{"compound": "InSb3Se6", "space_group": "P21/m", "method": "r²SCAN+rVV10 shifted to the HSE06 gap", "refractive index at 42° from [001] at a wavelength of 589 nm": 3.86, "refractive index n at 41° from [100] (λ = 589 nm)": 4.34, "real part of the refractive index for E ∥ b at 589 nm": 4.67}
{"compound": "CmIBr2", "space_group": "C2/m", "method": "r²SCAN+rVV10 shifted to the HSE06 gap", "refractive index at 21° from [001] at a wavelength of 589 nm": 1.92, "refractive index n at 38° from [100] (λ = 589 nm)": 1.97, "real part of the refractive index for E ∥ b at 589 nm": 1.99}
{"compound": "C12H15ClN2O5", "space_group": "P-1", "method": "r²SCAN+rVV10 shifted to the HSE06 gap", "refractive index n at 33° from [100] (λ = 589 nm)": 1.50, "refractive index at 45° from [001] at a wavelength of 589 nm": 1.85, "principal refractive index at 589 nm (43° from b)": 2.04}
{"compound": "Li2ZnS2", "space_group": "P3m1", "method": "r²SCAN shifted to the HSE06 gap", "ordinary index n_o at 589 nm (E ⊥ c)": 2.25, "refractive index n in the crystallographic c direction at λ = 589 nm": 2.26}
{"compound": "arsenopyrite-type iridium pernitride", "method": "r²SCAN shifted to the HSE06 gap", "real part of the refractive index for E ∥ b at 589 nm": 4.16, "refractive index at 52° from [001] at a wavelength of 589 nm": 4.58, "refractive index n at 34° from [100] (λ = 589 nm)": 5.87}
{"compound": "K4U3O10", "space_group": "Cmmm", "method": "r²SCAN+U shifted to the HSE06 gap", "a-axis refractive index at 589 nm": 1.98, "real part of the refractive index for E ∥ b at 589 nm": 2.00, "refractive index n in the crystallographic c direction at λ = 589 nm": 1.98}
{"compound": "Tl2Cu3RuF12", "space_group": "C2/m", "method": "r²SCAN shifted to the HSE06 gap", "refractive index at 18° from [001] at a wavelength of 589 nm": 1.71, "real part of the refractive index for E ∥ b at 589 nm": 1.74, "refractive index n at 14° from [100] (λ = 589 nm)": 1.75}
{"compound": "Ca3N2 (calcium nitride)", "space_group": "C2/m", "method": "r²SCAN shifted to the HSE06 gap", "refractive index n in the crystallographic c direction at λ = 589 nm": 2.47, "real part of the refractive index for E ∥ b at 589 nm": 2.48, "refractive index along a* (λ = 589 nm)": 2.56}
{"compound": "beta-nickel oxalate", "method": "r²SCAN+U shifted to the HSE06 gap", "refractive index at 589 nm approximately along c*": 1.71, "real part of the refractive index for E ∥ b at 589 nm": 1.73, "refractive index n at 5° from [100] (λ = 589 nm)": 2.04}
{"compound": "K3Y2BiO6", "space_group": "C2/m", "method": "r²SCAN shifted to the HSE06 gap with spin–orbit coupling", "refractive index n for 589 nm light polarised normal to (001)": 1.98, "real part of the refractive index for E ∥ b at 589 nm": 2.11, "a-axis refractive index at 589 nm": 2.11}
{"compound": "CaIBr (calcium bromide iodide)", "space_group": "P21/m", "method": "r²SCAN+rVV10 shifted to the HSE06 gap", "refractive index at 589 nm approximately along c*": 1.87, "refractive index n at 8° from [100] (λ = 589 nm)": 1.89, "real part of the refractive index for E ∥ b at 589 nm": 1.89}
{"compound": "Cs2GdErTe4", "space_group": "P-3m1", "method": "r²SCAN+rVV10 shifted to the HSE06 gap", "ordinary index n_o at 589 nm (E ⊥ c)": 2.87, "refractive index n in the crystallographic c direction at λ = 589 nm": 2.65}
{"compound": "K3CeNp2Te6", "space_group": "C2/m", "method": "r²SCAN+rVV10 shifted to the HSE06 gap", "refractive index n for 589 nm light polarised normal to (001)": 2.43, "real part of the refractive index for E ∥ b at 589 nm": 2.76, "a-axis refractive index at 589 nm": 3.08}
{"compound": "Tl2RuBrCl5", "space_group": "Fmm2", "method": "r²SCAN+rVV10 shifted to the HSE06 gap", "a-axis refractive index at 589 nm": 2.86, "real part of the refractive index for E ∥ b at 589 nm": 2.41, "refractive index n in the crystallographic c direction at λ = 589 nm": 2.57}
{"compound": "RbK3Cu2P2", "space_group": "Pm", "method": "r²SCAN+rVV10 shifted to the HSE06 gap", "refractive index n at 34° from [100] (λ = 589 nm)": 2.42, "refractive index at 51° from [001] at a wavelength of 589 nm": 2.83, "real part of the refractive index for E ∥ b at 589 nm": 3.21}
{"compound": "Pu(HPO3)2", "space_group": "P-3m1", "method": "r²SCAN+rVV10 shifted to the HSE06 gap", "ordinary index n_o at 589 nm (E ⊥ c)": 1.78, "refractive index n in the crystallographic c direction at λ = 589 nm": 1.67}
{"compound": "Ni2PdTiO6", "space_group": "R3", "method": "r²SCAN+U shifted to the HSE06 gap", "ordinary index n_o at 589 nm (E ⊥ c)": 3.10, "refractive index n in the crystallographic c direction at λ = 589 nm": 3.19}
{"compound": "Cd(NO3)2·4H2O", "space_group": "Fdd2", "method": "r²SCAN+rVV10 shifted to the HSE06 gap", "a-axis refractive index at 589 nm": 1.64, "real part of the refractive index for E ∥ b at 589 nm": 1.65, "refractive index n in the crystallographic c direction at λ = 589 nm": 1.54}
{"compound": "ZnMn3Nb2O9", "space_group": "P3c1", "method": "r²SCAN+U shifted to the HSE06 gap", "ordinary index n_o at 589 nm (E ⊥ c)": 2.28, "refractive index n in the crystallographic c direction at λ = 589 nm": 2.16}
{"compound": "Zr2Pt2AlBi", "space_group": "I-42d", "method": "r²SCAN shifted to the HSE06 gap", "ordinary index n_o at 589 nm (E ⊥ c)": 5.50, "refractive index n in the crystallographic c direction at λ = 589 nm": 5.90}
{"compound": "Li2Hf(BO3)2", "space_group": "P-3", "method": "r²SCAN+rVV10 shifted to the HSE06 gap", "ordinary index n_o at 589 nm (E ⊥ c)": 1.74, "refractive index n in the crystallographic c direction at λ = 589 nm": 1.67}
{"compound": "K2PdCl4 (potassium tetrachloropalladate(II))", "space_group": "P4/mmm", "method": "r²SCAN+rVV10 shifted to the HSE06 gap", "ordinary index n_o at 589 nm (E ⊥ c)": 1.84, "refractive index n in the crystallographic c direction at λ = 589 nm": 1.61, "observed": "refractive index = 1.71 (at 589 nm, in the basal plane), refractive index = 1.523 (at 589 nm, along c)"}
{"compound": "Tl3YBi2S6", "space_group": "C2/m", "method": "r²SCAN shifted to the HSE06 gap with spin–orbit coupling", "refractive index n at 21° from [100] (λ = 589 nm)": 4.18, "real part of the refractive index for E ∥ b at 589 nm": 4.22, "refractive index at 39° from [001] at a wavelength of 589 nm": 4.31}
{"compound": "NaLiSnO3", "space_group": "C2/m", "method": "r²SCAN shifted to the HSE06 gap", "refractive index n for 589 nm light polarised normal to (001)": 1.77, "a-axis refractive index at 589 nm": 1.82, "real part of the refractive index for E ∥ b at 589 nm": 1.83}